{"formula": "ordered CdTe₀.₇₅Se₀.₂₅", "sg": "R3m", "case": "V_Se", "xc": "r2SCAN+rVV10 with HSE06 band edges", "remark": "further charges may be stable", "trap level E_t − E_v (+2/0) [eV]": 0.65, "trap depth E_c − E_t (+2/0) [eV]": 0.55}
{"formula": "SrBiSe2F", "sg": "P4/nmm", "case": "F vacancy", "xc": "HSE06", "remark": "By its imaginary polar vibration the perfect crystal would distort at 0 K, and these numbers are for the undistorted form", "trap level E_t − E_v (+1/0) [eV]": 1.00, "trap depth E_c − E_t (+1/0) [eV]": 0.00}
{"formula": "SbPO4", "sg": "P21/m", "case": "interstitial H", "xc": "HSE06", "trap level E_t − E_v (+1/-1) [eV]": 3.46, "trap depth E_c − E_t (+1/-1) [eV]": 2.00}
{"formula": "ZnInGaO4", "sg": "R3m", "case": "Sc on Zn's site", "xc": "HSE06", "remark": "further charges may be stable", "trap level E_t − E_v (+1/0) [eV]": 3.00, "trap depth E_c − E_t (+1/0) [eV]": 0.03}
{"formula": "K₃B₆O₁₀Br", "sg": "R3m", "case": "V_O, on the 3a site, fractional coordinates 0, 0, 0.66", "xc": "HSE06", "remark": "further charges may be stable", "trap level E_t − E_v (+2/0) [eV]": 3.20, "trap depth E_c − E_t (+2/0) [eV]": 3.46}
{"formula": "delafossite CuAlO2", "sg": "R-3m", "case": "Mn on Cu's site", "xc": "DD-RSH-CAM", "trap level E_t − E_v (+1/0) [eV]": 2.77, "trap depth E_c − E_t (+1/0) [eV]": 1.56}
{"formula": "BeSeO₃·H₂O", "sg": "P2₁2₁2₁", "case": "S_O, on the 4a site, fractional coordinates 0.21, 0.83, 0.88", "xc": "HSE06", "remark": "further charges may be stable", "trap level E_t − E_v (+2/0) [eV]": 1.00, "trap depth E_c − E_t (+2/0) [eV]": 5.58, "trap level E_t − E_v (0/-1) [eV]": 5.38, "trap depth E_c − E_t (0/-1) [eV]": 1.20, "trap level E_t − E_v (-1/-2) [eV]": 5.76, "trap depth E_c − E_t (-1/-2) [eV]": 0.82}
{"formula": "beta-AlGaO₃", "case": "Alᵢ", "xc": "HSE06", "trap level E_t − E_v (+3/+1) [eV]": 3.81, "trap depth E_c − E_t (+3/+1) [eV]": 1.38}